Computed values

- cubic ordered Sn₀.₇₅Si₀.₂₅C in P-43m: LDA mean clamped-ion dielectric constant 8.935, long-wavelength refractive index n_∞ averaged over polarisation directions 2.989, signed birefringence (n_ε − n_ω) 0.000
- orthorhombic Y₃InN₄ in Pmmm: GGA-PBEsol (remark: doubtful) mean clamped-ion dielectric constant 10.49
- Al4As3Sb in Pmm2: GGA-PBE (remark: doubtful) mean clamped-ion dielectric constant 10.49
- rhombohedral MgGeTiSnO₆ in R3: GGA-PBE (remark: doubtful) mean clamped-ion dielectric constant 5.582, long-wavelength refractive index n_∞ averaged over polarisation directions 2.362
- rhombohedral thallium arsenic selenide in R3m: GGA-PBE (remark: doubtful) mean clamped-ion dielectric constant 10.39, long-wavelength refractive index n_∞ averaged over polarisation directions 3.223; vs observed: refractive index 3.15 (single crystal, at 3390 nm, light polarisation listed as perpendicular, [100] acoustic wave)
- tetragonal RbKTc₂O₈ in I-4: GGA-PBEsol mean clamped-ion dielectric constant 2.777, long-wavelength refractive index n_∞ averaged over polarisation directions 1.667, signed birefringence (n_ε − n_ω) 0.037
- La3YO4I4 in I4mm: PBE+D3(BJ) mean clamped-ion dielectric constant 4.983, long-wavelength refractive index n_∞ averaged over polarisation directions 2.232, signed birefringence (n_ε − n_ω) -0.142
- rhombohedral MgGeSn₂O₆ in R3: GGA-PBE mean clamped-ion dielectric constant 5.165, long-wavelength refractive index n_∞ averaged over polarisation directions 2.273